First-principles data

compound  space group  system  method  remark  result
rhombohedral CoCu2Al4  R-3m  (11-20) surface plane, thickness t = 5.5 Å  r²SCAN  -  net spin moment 0.19 μB/atom
LaScNi4  P6/mmm  -  BEEF-vdW  -  calculated Eg 0.00 eV
tetragonal VPt12Au3  P4/mmm  neutral Vac_Au (site 2 of 2), periodic cell with 32 atoms  GGA-PBEsol  -  density of electronic states g(E) within roughly 0.4 eV on either side of the Fermi level 1.083 states/eV per atom; degree of spin polarisation around EF 1.91 %; highest spin moment of any atom 0.471 Bohr magnetons
orthorhombic BaAu  Pnma  (100) surface plane, thickness t = 16.5 Å  MACE-MPA-0 (machine-learned potential)  -  surface energy 0.39 J/m²
hexagonal YNi6Ge6  P6/mmm  (10-11) surface plane, thickness t = 11.5 Å  HSE  -  density of electronic states g(E) within roughly 0.2 eV on either side of the Fermi level 0.356 states/eV per atom
BaEu2NiO5  Immm  (100) surface, 3.8 Å film  r²SCAN  doubtful: the cell isn't fully relaxed  work function Φ 3.39 eV
orthorhombic Ta5W6Mo  Immm  -  HSE  doubtful: it includes the strain energy of another functional's geometry  enthalpy of formation -0.09 eV per atom
monoclinic ZrPt6Zn5  C2/m  neutral V_Zn (site 3 of 3), periodic cell with 36 atoms  r²SCAN  -  mean radial displacement of the defect's first coordination shell (positive outward) -0.033 Å; largest displacement of a host atom 0.128 Å
cubic LaYInGa  F-43m  (110) surface plane, thickness t = 5.3 Å  r²SCAN  -  surface energy 0.89 J/m²
cubic V6RhSi  Pm-3  As_Si, 1-in-4 replacement  r²SCAN  -  energy of substitution 0.23 eV
tetragonal TiPtAuCu  I-4m2  (100) surface plane, thickness t = 5.8 Å  r²SCAN  -  ⟨dNN⟩ 2.647 Å; slab thickness between the outermost nuclei 4.145 Å; min. internuclear distance 2.555 Å
orthorhombic perovskite ZnGeO3  -  Mg_Zn, 1-in-8 replacement  PBE0  -  calculated widest band gap in the vicinity of the Fermi level 4.876 eV; calculated HOMO-LUMO gap 4.876 eV
orthorhombic Mg2Au  Pnma  neutral Mg_i, periodic cell with 24 atoms  PBEsol+D3(BJ)  -  density of electronic states g(E) within roughly 0.4 eV on either side of the Fermi level 0.308 states/eV per atom
orthorhombic Ba7SrPd2Au6  Fmm2  -  r²SCAN  -  calculated density 7.816 g cm⁻³; ⟨dNN⟩ 3.177 Å; length of lattice vector a 8.920 Å; b-axis length 9.669 Å; lattice parameter c 24.08 Å; mean bond length at the Sr site for 7-fold coordination 3.340 Å
rhombohedral SnS2  R-3m  2D form, 1-layer  r2SCAN+D3(BJ)  -  hole effective mass mh* harmonically averaged over directions 0.465 mₑ
Cs2K2CdP2  R-3m  -  GGA-PBEsol  -  atomic volume 39.4 Å³ per atom
tetragonal NaCuC2  P4/mmm  (110) surface plane, thickness t = 10.5 Å  HISS  -  calculated Eg 2.91 eV
rhombohedral AgAl7  R-3m  (11-20) surface plane, thickness t = 4.3 Å  GGA-PBEsol  -  surface energy 1.12 J/m²
rhombohedral ScIn2AlN4  R3m  Ge_Al, 1-in-4 replacement  r²SCAN  -  length of lattice vector a 3.182 Å; lattice parameter c 31.16 Å; mean distance between the dopant and its 6 nearest neighbours 2.184 Å; atomic volume change ΔΩ/Ω0 1.474 %
YZnPS  -  sheet  r²SCAN  -  electron affinity 5.00 eV
tetragonal LaScPd2  P4/mmm  neutral Pd_Sc, 32-atom supercell, referenced to the pure elements  optB88-vdW  doubtful: it includes the strain energy of another functional's geometry  formation enthalpy 0.94 eV
tetragonal Sc4AsTe4  I4/m  -  GGA-PBEsol  -  C33 142.6 GPa; C44 23.45 GPa; highest Γ-point phonon frequency of the simulation cell 240.2 cm-1; polycrystalline Poisson's ratio ν (Hill average) 0.233; polycrystalline longitudinal sound velocity 4.299 km s⁻¹; aggregate shear-wave velocity VS 2.537 km s⁻¹
Ni3AsS  -  slab model of the (010) surface, around 13 Å in thickness, indices relative to the ordered structure's axes, outermost S exchanged for O  HSE  -  calculated Eg 0.00 eV
InGa5TeSe5  -  neutral In_Ga (site 1 of 5) in a sheet, periodic cell with 36 atoms  HSE  doubtful  IP 6.01 eV
tetragonal Ti2RhPtCu2Al2  P-4m2  -  rev-vdW-DF2  -  density of electronic states g(E) within roughly 0.4 eV on either side of the Fermi level 0.556 states/eV per atom
V2CrCo  P4/mmm  -  LDA  -  net spin moment 0.00 μB/atom
RbSr2TaO5  Immm  (010) surface, 12.5 Å film  GGA-PBEsol  -  electron affinity 2.82 eV
tetragonal Sc5As4S  I4/m  (110) surface plane, thickness t = 12.0 Å  r2SCAN+SOC  -  work function Φ 3.90 eV
monoclinic Nb2W2S5Se3  Pm  Te_Se (site 1 of 3), 1-in-6 replacement  rVV10  -  energy of substitution 0.85 eV
YCuS2  Pnma  -  WC  -  calculated widest band gap in the vicinity of the Fermi level 1.595 eV; calculated HOMO-LUMO gap 1.595 eV
Sr2AuN  P21/m  (110) surface, 8.9 Å film  HSE  doubtful: it includes the strain energy of another functional's geometry  surface energy 0.82 J/m²
CaLa2HfO6  R3  Bi substituting for Hf, 1 in 4  r2SCAN+D3(BJ)-ATM  -  energy of substitution 8.81 eV